Calculated properties

Within r²SCAN+rVV10, an ultrathin sheet of S$_{10}$Sn$_{2}$Ti$_{2}$Zr (No. 12) (2 layers) is found to have an electron affinity χ of 5.91 eV.
Within GGA-PBEsol, the (110) facet of Cd$_{2}$SeTe (No. 26) (11.5 Å film) is found to have an electron affinity χ of 4.28 eV.
Within HISS, chlorine at the bromine position in a sheet of BrCaO (1 in 8) (remark: doubtful) is found to have an electron affinity χ of 3.05 eV.
Within SOGGA, the (100) facet of GaInPSb (No. 25) (14.7 Å film) is found to have an electron affinity χ of 4.23 eV.
Within HLE16, the (100) surface of HfSi2C3 (Imm2) (9.6 Å film) is found to have an electron affinity χ of 3.96 eV.
The (100) surface of Sr2ScO3Cl (P4/nmm) (10.2 Å film) was studied in BEEF-vdW, where its electron affinity χ equals 2.44 eV.
Within DFT-LDA, the (110) facet of Al$_{2}$GaP$_{3}$ (No. 20) (10.4 Å film) is found to have an electron affinity χ of 4.89 eV.
Within r²SCAN+rVV10, the (010) surface of Pb2FeBiO6 (C2/m) (5.7 Å film) (remark: not the ground state) is found to have an electron affinity χ of 4.24 eV.
The (100) facet of Cd$_{5}$S$_{3}$Te$_{2}$ (No. 44) (6.5 Å film) was studied in GGA-PBEsol, where its electron affinity χ equals 3.97 eV.
Within mBEEF, a film with its surfaces parallel to the (001) planes of AlBiO$_{3}$ (about 10 Å thick (on the ordered crystal's own axes), with Y for the outermost Bi) is found to have an electron affinity χ of 2.63 eV.
Within GGA-PBEsol, the (010) facet of CLaO (No. 12) (5.9 Å film) is found to have an electron affinity χ of 1.61 eV.
Within optPBE-vdW, the (11$\bar{2}$0) facet of Cd$_{4}$Se$_{2}$Te$_{3}$Zn (No. 160) (6.6 Å film) is found to have an electron affinity χ of 4.17 eV.
A film with its surfaces parallel to the (11$\bar{2}$0) planes of Gd$_{2}$O$_{3}$ (gadolinium sesquioxide) (about 7 Å thick, with Ga for the outermost Gd) was studied in r2SCAN meta-GGA, where its electron affinity χ equals 4.57 eV.
Within DFT-LDA, the (110) facet of AuC$_{2}$Rb (No. 123) (12.6 Å film) is found to have an electron affinity χ of 2.70 eV.
The (110) surface of zinc-blende BePo (F-43m) (6.2 Å film) was studied in LAK, where its electron affinity χ equals 3.63 eV.
Within GGA-PBEsol, the (010) facet of Pb$_{4}$Se$_{5}$Sr (No. 71) (9.2 Å film) is found to have an electron affinity χ of 3.48 eV.
The (010) surface of MgY2HfO6 (P21/c) (5.7 Å film) was studied in r2SCAN meta-GGA, where its electron affinity χ equals 2.11 eV.
An ultrathin sheet of ClHOTh (No. 166) (2 layers) was studied in HISS, where its electron affinity χ equals 3.11 eV.
Within HSE06 hybrid DFT, oxygen at the fluorine position (site 2 of 6) in a sheet of Bi$_{2}$F$_{12}$Zn (2.78% O) is found to have an electron affinity χ of 7.55 eV.
An ultrathin sheet of Hf$_{3}$S$_{5}$Te (No. 157) (2 layers) was studied in DFT-LDA (remark: doubtful), where its electron affinity χ equals 5.26 eV.
Within MVS, the (11$\bar{2}$0) facet of Pb$_{3}$Se$_{5}$Sn$_{2}$ (No. 166) (6.4 Å film) is found to have an electron affinity χ of 4.04 eV.
Within vdW-DF2, the (100) facet of NNbO$_{2}$Sr (No. 108) (8.3 Å film) is found to have an electron affinity χ of 3.03 eV.
An ultrathin sheet of S$_{4}$SnTe was studied in HSE06 hybrid DFT, where its electron affinity χ equals 4.96 eV.
The (11$\bar{2}$0) facet of AlGa$_{4}$P$_{5}$ (No. 160) (3.8 Å film) was studied in AM05, where its electron affinity χ equals 3.57 eV.